Computed values

[r2SCAN] Ta (space group Im-3m), S interstitial, energetically preferred site, S with 6 neighboring Ta: nearest S–Ta separation = 2.24 Å, distance from S to the nearest ideal Ta lattice site = 1.65 Å